formula, case, functional, q_Hirshfeld(Nb) [e], Hirshfeld atomic charge of the terminal O on the Nb centre [e], total Hirshfeld charge on the hydroxido ligand [e], Hirshfeld charge on each isopropoxo ligand [e]
gaseous NbO(OH)(OiPr)2, name: hydroxodiisopropoxooxoniobium, ωB97X-D3(BJ), 0.95, -0.43, -0.21, -0.15